Ta3MoN2 (P3m1), -3% biaxial strain in the (0001) plane | DFT-r2SCAN | strain perpendicular to the (0001) plane: 3.995 %